Computed values

crystal; symmetry; functional; remark; formation energy [eV per atom]
WVSe4; P-6m2; r²SCAN; doubtful: it includes the strain energy of another functional's geometry; -0.7
MgCu3S3Se; Pm; PBE; -; -0.4
InGaAs2; P3m1; PET-OMAD-S+D3(BJ) (machine-learned potential); -; -0.2
InAlO3; R-3c; AM05; doubtful: it includes the strain energy of another functional's geometry; -2.2
BaSr2Co2O6; I4/mmm; PBE+U; -; -2.3
SrPbTiSnO6; Pmm2; r²SCAN; -; -2.5
MgRuO3; R-3; rev-vdW-DF2; doubtful: it includes the strain energy of another functional's geometry; -1.8
TaVS5; Amm2; SevenNet-0 (machine-learned potential); -; -0.5